Simulation summary

HSE06 run on LiNbIrAl [P-42m] finished: electronic density of states near the Fermi level (within about 0.4 eV) = 0.124 states/eV per atom
r2SCAN run on orthorhombic HfTa₂Co₃Zn₆ [Cmm2, no. 35] finished: electronic density of states near the Fermi level (within about 0.4 eV) = 0.573 states/eV per atom
r2SCAN run on monoclinic ordered TiSi₁.₂₅Ge₀.₇₅ [Cm, no. 8], lattice parameters set to Zr₄Si₅Ge₃ values finished: electronic density of states near the Fermi level (within about 0.4 eV) = 0.402 states/eV per atom
HSE06 run on trigonal Au₃Ag₄Co₂In₃ [P3m1, no. 156] finished: electronic density of states near the Fermi level (within about 0.4 eV) = 0.269 states/eV per atom, spin polarization near the Fermi level = -17.72 %, maximum atom-resolved spin moment = 1.979 μB
r2SCAN+D4 run on β-tin Si [I4₁/amd, no. 141] finished: electronic density of states near the Fermi level (within about 0.4 eV) = 0.330 states/eV per atom, energy relative to the P6/mmm phase = -5.03 meV/atom
r2SCAN run on orthorhombic Ti₂P [Pnma, no. 62] finished: electronic density of states near the Fermi level (within about 0.4 eV) = 0.748 states/eV per atom
r2SCAN run on monoclinic Cr₃PtAu₄ [P2/m, no. 10], uniaxial [100] strain of +2.4% finished: electronic density of states near the Fermi level (within about 0.4 eV) = 0.520 states/eV per atom, maximum atom-resolved spin moment = 3.834 μB, E(ε) − E(0) = 3.897 meV/atom, tension-positive uniaxial stress = 3.342 GPa
r2SCAN run on monoclinic BaTa₃O₈ [P2₁/m, no. 11] finished: electronic density of states near the Fermi level (within about 0.4 eV) = 0.243 states/eV per atom